We ran EV93 on the (010) surface of In5Cl3I2 [C2/m] (9.5 Å film) and found that its E_vac − E_CBM is 2.23 eV. We ran DFT-LDA on a 2D form of 4H-PbI2 (2-layer-thick film) and found that its E_vac − E_CBM is 4.26 eV. When the SrS3(100) surface [Aea2] (t_film = 10.1 Å) is calculated with MS-B86bl (remark: doubtful: this method may have relaxed the cell to another structure than the given one), the E_vac − E_CBM is 3.19 eV. We ran HSE06 hybrid DFT on the neutral V_Bi defect in a sheet of NiBi2F8 (33-atom simulation cell) (remark: doubtful: the cell isn't fully relaxed) and found that its E_vac − E_CBM is 7.32 eV. When the (001) surface of Li2O [P42/mnm] (9.2 Å film) is calculated with SCAN, the E_vac − E_CBM is 1.49 eV. When the (11-20) surface of TiSiC2 [R3m] (7.9 Å film) is calculated with HSE06 hybrid DFT (remark: doubtful: the cells may differ in a second way, such as a distortion that only some of them made, so their differences needn't come from the stated change), the E_vac − E_CBM is 3.68 eV. We ran HSE06 hybrid DFT on the Ga3PAs2(100) surface [C2] (t_film = 5.9 Å) and found that its E_vac − E_CBM is 4.64 eV. We ran HISS on the alpha-NaVO3(110) surface (t_film = 13.8 Å) and found that its E_vac − E_CBM is 3.49 eV.